{"formula": "Be5Pt", "sg": "F-43m", "case": "-3.6% biaxial strain in the (001) plane, other dimensions held", "xc": "DFT-PBEsol", "E_strained − E_unstrained [meV per atom]": 37.22, "half-trace of the in-plane stress tensor (compression negative) [GPa]": -20.05}
{"formula": "AgB2CuS4", "sg": "I-4, No. 82", "case": "+2.4% biaxial strain in the (100) plane", "xc": "PBEsol+U", "E_strained − E_unstrained [meV per atom]": 7.338, "half-trace of the in-plane stress tensor (compression negative) [GPa]": 3.337}
{"formula": "RbAg2RhF6", "sg": "R-3", "case": "+0.8% biaxial strain in the (11-20) plane", "xc": "DFT-r2SCAN", "E_strained − E_unstrained [meV per atom]": 0.268, "half-trace of the in-plane stress tensor (compression negative) [GPa]": 0.324}
{"formula": "CsNaO4Os", "sg": "I-4, No. 82", "case": "-0.5% biaxial strain in the (100) plane", "xc": "DFT-r2SCAN", "E_strained − E_unstrained [meV per atom]": 0.116, "half-trace of the in-plane stress tensor (compression negative) [GPa]": -0.159}
{"formula": "CGeSi8", "sg": "R3m, No. 160", "case": "+0.5% biaxial strain in the (10-10) plane", "xc": "PET-OMat-S (machine-learned potential)", "E_strained − E_unstrained [meV per atom]": 0.517, "half-trace of the in-plane stress tensor (compression negative) [GPa]": 0.936}
{"formula": "GaNaO2", "sg": "I-42d, No. 122", "case": "-3% biaxial strain in the (100) plane", "xc": "DFT (LDA)", "E_strained − E_unstrained [meV per atom]": 10.53, "half-trace of the in-plane stress tensor (compression negative) [GPa]": -4.483}
{"formula": "MgSe3TeZn3", "sg": "P3m1, No. 156", "case": "-1% biaxial strain in the (11-20) plane", "xc": "DFT-PBEsol", "E_strained − E_unstrained [meV per atom]": 1.449, "half-trace of the in-plane stress tensor (compression negative) [GPa]": -0.936}
{"formula": "AlGa3O8Zn2", "sg": "R-3m, No. 166", "case": "-1.5% biaxial strain in the (0001) plane", "xc": "SevenNet-l3i5 (machine-learned potential)", "E_strained − E_unstrained [meV per atom]": 5.459, "half-trace of the in-plane stress tensor (compression negative) [GPa]": -5.650}
{"formula": "Al2As3B", "sg": "P3m1, No. 156", "case": "-1% uniaxial strain along [0001]", "xc": "DFT-PBEsol", "E_strained − E_unstrained [meV per atom]": 1.091, "uniaxial tensile stress (negative in compression) [GPa]": -1.731}
{"formula": "AlHO3Sr2", "sg": "I4mm, No. 107", "case": "-1.5% biaxial strain in the (110) plane", "xc": "r2SCAN+rVV10", "E_strained − E_unstrained [meV per atom]": 4.838, "half-trace of the in-plane stress tensor (compression negative) [GPa]": -4.171}
{"formula": "rocksalt OZn", "case": "-1% uniaxial strain along [111]", "xc": "DFT-PBEsol", "E_strained − E_unstrained [meV per atom]": 0.700, "uniaxial tensile stress (negative in compression) [GPa]": -2.147}
{"formula": "BeH2", "sg": "I-42d, No. 122", "case": "-3.6% uniaxial strain along [100]", "xc": "DFT-PBEsol", "E_strained − E_unstrained [meV per atom]": 2.241, "uniaxial tensile stress (negative in compression) [GPa]": -2.285}
{"formula": "TlCdRhCl6", "sg": "P312", "case": "+1% biaxial strain in the (10-10) plane, other dimensions held", "xc": "optB88-vdW", "E_strained − E_unstrained [meV per atom]": 1.021, "half-trace of the in-plane stress tensor (compression negative) [GPa]": 0.473}
{"formula": "YScGaN3", "sg": "P3m1", "case": "+1.5% uniaxial strain along [1-100], other dimensions held", "xc": "DFT (LDA)", "E_strained − E_unstrained [meV per atom]": 2.552, "uniaxial tensile stress (negative in compression) [GPa]": 5.249}
{"formula": "Al3As2Ga2P3", "sg": "R3m, No. 160", "case": "+1% biaxial strain in the (0001) plane", "xc": "GFN1-xTB (tight binding)", "E_strained − E_unstrained [meV per atom]": 1.898, "half-trace of the in-plane stress tensor (compression negative) [GPa]": 1.351}
{"formula": "GeO2", "sg": "Pna21, No. 33", "case": "-1% uniaxial strain along [100]", "xc": "DFT-r2SCAN", "E_strained − E_unstrained [meV per atom]": 0.199, "uniaxial tensile stress (negative in compression) [GPa]": -0.421}